DFT results

When the neutral point defect v_Sc (10-fold site) in Sc3Si5 (P1) (32-atom simulation cell, Si-rich chemical potentials) is calculated with SCAN+rVV10 (remark: doubtful: it includes the strain energy of another functional's geometry), the energy of formation is 2.10 eV.